Computed values

Hf2Zr2N3 (R3m, #160) (uniaxial strain ∥ [0001]: +1.6%) was studied in WC, where its electronic density of states near the Fermi level (within about 0.2 eV) equals 0.628 states/eV per atom.

Within LAK, Ta2Nb2CN3 (Cm) is found to have an electronic density of states near the Fermi level (within about 0.2 eV) of 0.318 states/eV per atom.

Within rVV10, PtNi3S6 (R3, #146) is found to have an electronic density of states near the Fermi level (within about 0.2 eV) of 0.612 states/eV per atom.

Within LDA, Ca2Ni3PdGe2P2 (C2, #5) (constrained to the Ca2PdRh3Ge2P2 lattice) is found to have an electronic density of states near the Fermi level (within about 0.2 eV) of 0.592 states/eV per atom.

Sr2MgIn3 (Cm, #8) was studied in r2SCAN, where its electronic density of states near the Fermi level (within about 0.2 eV) equals 0.368 states/eV per atom.

TaMnNi5Rh (Pmmm, #47) was studied in PBEsol, where its electronic density of states near the Fermi level (within about 0.2 eV) equals 0.765 states/eV per atom, its spin polarization near the Fermi level equals 7.11 % and its maximum spin magnetic moment on a single atom equals 3.306 μ_B.

Within r2SCAN, Sc5SbBi4 (Immm) is found to have an electronic density of states near the Fermi level (within about 0.2 eV) of 0.155 states/eV per atom.

Hf3Mo2C2N3 (R3m, #160) (at 7.5 GPa) was studied in r2SCAN, where its electronic density of states near the Fermi level (within about 0.2 eV) equals 0.358 states/eV per atom.

Within PBEsol, Nb4GaC2P (P-6m2, #187) (at 3 GPa) is found to have an electronic density of states near the Fermi level (within about 0.2 eV) of 0.366 states/eV per atom.

Within BLYP, MnAl (P4/mmm, #123) is found to have an electronic density of states near the Fermi level (within about 0.2 eV) of 0.536 states/eV per atom, an average v_F of 4.712 10⁵ m/s, a spin polarization near the Fermi level of -39.65 % and a maximum spin magnetic moment on a single atom of 2.205 μ_B. Experiment gives MnAl (τ, P4/mmm) an ordered moment of 1.94 μB (for Mn).

AuCu3-type LaPd3 was studied in rev-vdW-DF2, where its electronic density of states near the Fermi level (within about 0.2 eV) equals 0.249 states/eV per atom, its average v_F equals 7.445 10⁵ m/s, its VRH shear modulus G equals 48.77 GPa, its Young's modulus (Voigt–Reuss–Hill average) equals 128.4 GPa, its C11 equals 171.5 GPa and its C12 equals 88.92 GPa.

Pd2CuSn4 (R-3m, #166) (+2% (11-20) biaxial strain) was studied in r2SCAN, where its electronic density of states near the Fermi level (within about 0.2 eV) equals 0.363 states/eV per atom, its energy relative to the unstrained structure equals 5.567 meV/atom and its average in-plane stress (σ_xx + σ_yy)/2 (tensile > 0) equals 2.057 GPa.